First-principles data

* Al₇N₂P₄As (R3m): AM05 (remark: doubtful: it includes the strain energy of another functional's geometry) formation energy -0.51 eV atom⁻¹
* Cu₂AuAsSe₄ (I4̄2m): MACE-MPA-0 (machine-learned potential) formation energy -0.09 eV atom⁻¹
* Mn₂FeCo₃Si₆ (C2/m): PET-OMat-S (machine-learned potential) formation energy -0.47 eV atom⁻¹
* Sr₅CaGa₄As₈ (C2): PET-MAD-S 1.6 (machine-learned potential) formation energy -1.07 eV atom⁻¹
* kesterite Ag₂ZnSiS₄: hybrid DFT (HSE06) formation energy -0.62 eV atom⁻¹
* Lu6As2PSb3 (C2/m): DFT (LDA) (remark: doubtful: it includes the strain energy of another functional's geometry) formation energy -1.26 eV atom⁻¹
* CuAl2-type AgIn₂: DFT (r2SCAN) formation energy -0.04 eV atom⁻¹
* Ag₂IrNiCu₂Al₂ (P4̄m2): DFT (r2SCAN) formation energy -0.13 eV atom⁻¹
* SrOsIrSe₆ (P312): DFT (LDA) formation energy -0.42 eV atom⁻¹
* CsLiZnSe₂ (I4̄m2): rSCAN formation energy -1.26 eV atom⁻¹
* Mn₂GeSe₄ (Cmmm): AM05 (remark: not the ground state; doubtful: it includes the strain energy of another functional's geometry) formation energy -0.23 eV atom⁻¹
* Ga5AsSb4 (R3m): PBEsol+D3(BJ) (remark: doubtful: it includes the strain energy of another functional's geometry) formation energy -0.08 eV atom⁻¹
* SrNi₂B₂N (I4/mmm): DFT (r2SCAN) formation energy -0.62 eV atom⁻¹
* InVO₄ (I4₁/a): MS1 formation energy -2.06 eV atom⁻¹
* Hf₃ZrC (Pm3̄m): DFT (r2SCAN) formation energy -0.33 eV atom⁻¹
* HgMg₃TeSe₃ (R3m): DFT (r2SCAN) formation energy -1.06 eV atom⁻¹
* RbK₂LaCl₆ (R3): MACE-MPA-0 (machine-learned potential) formation energy -2.28 eV atom⁻¹
* ZrMo₃CN₃ (P3m1): r²SCAN+SOC formation energy -0.64 eV atom⁻¹
* Sc₃PdGa₅ (P6̄2m): PET-OMat-S (machine-learned potential) formation energy -0.71 eV atom⁻¹
* Sr₃Ca₃GeO₈ (C2/m): SevenNet-0+D3(BJ) (machine-learned potential) formation energy -2.74 eV atom⁻¹
* NbIrLi (P6̄2m): DFT (LDA) (remark: doubtful: it includes the strain energy of another functional's geometry) formation energy -0.19 eV atom⁻¹
* ScAgTe₂ (P3̄m1): BEEF-vdW formation energy -0.78 eV atom⁻¹
* ScHf2Pt3 (P4/mmm): AM05 formation energy -1.02 eV atom⁻¹
* CdTlGaSe2Te2 (C2): DFT (PBEsol) formation energy -0.32 eV atom⁻¹
* ZrSn3O8 (I-42m): DFT (LDA) (remark: doubtful: it includes the strain energy of another functional's geometry) formation energy -2.34 eV atom⁻¹
* HfV₂C (Cmmm): LAK (remark: doubtful: it includes the strain energy of another functional's geometry) formation energy -0.41 eV atom⁻¹
* Ga₇P₂As₂Sb₃ (R3m): hybrid DFT (HSE06) formation energy -0.32 eV atom⁻¹
* TaW₂Mo (F4̄3m): DFT (PBEsol) formation energy -0.11 eV atom⁻¹
* Sr₄ZnO₅ (I4/mmm): PBEsol+D3(BJ) formation energy -2.78 eV atom⁻¹
* AgCN (P6mm): HSE06+D3(BJ) (remark: doubtful: it includes the strain energy of another functional's geometry) formation energy 0.56 eV atom⁻¹ [experiment: AgCN (R3m): formation enthalpy 146 kJ/mol, or 0.5044 eV/atom (298 K)]
* Sr₃Ga₂O₆ (I4/mmm): MS-B86bl (remark: doubtful: it includes the strain energy of another functional's geometry) formation energy -2.29 eV atom⁻¹
* MgZnSb2O7 (C2): MACE-MPA-0 (machine-learned potential) formation energy -1.71 eV atom⁻¹